OsSi2P4 (Cm) by DFT (r2SCAN) → ΔE$_{f}$ -0.38 eV per atom
RbZnSb (P6$_{3}$/mmc) by r²SCAN+rVV10 → ΔE$_{f}$ -0.49 eV per atom
Ge15Si8 (Pm-3n) by r²SCAN+rVV10 → ΔE$_{f}$ 0.09 eV per atom
I7 In2 K2 Rb1 Tl2 (I4/mmm) by hybrid DFT (HSE06) → ΔE$_{f}$ -1.06 eV per atom
Ca$_{4}$SnSiO$_{4}$ (Pmn2$_{1}$) by DFT (r2SCAN) → ΔE$_{f}$ -2.47 eV per atom
CsRbNi$_{9}$In$_{11}$ (P$\bar{3}$m1) by r²SCAN+rVV10 → ΔE$_{f}$ -0.21 eV per atom
Ti$_{2}$C (P6$_{3}$mc), spin-paired calculation by DFT (r2SCAN) → ΔE$_{f}$ -0.71 eV per atom
CdIn$_{2}$Se$_{3}$S (R$\bar{3}$m) by r²SCAN+rVV10 → ΔE$_{f}$ -0.73 eV per atom
Ca$_{15}$Ga(BO$_{3}$)(SeO$_{3}$)$_{15}$ (P1) by r²SCANh → ΔE$_{f}$ -2.03 eV per atom
PbZrO3 (R3c) by DFT (r2SCAN) → ΔE$_{f}$ -2.71 eV per atom
La2NSeF (P21/m) by DFT (r2SCAN) → ΔE$_{f}$ -2.75 eV per atom
Pd$_{2}$AuHg (P4/mmm) by DFT (r2SCAN) → ΔE$_{f}$ -0.19 eV per atom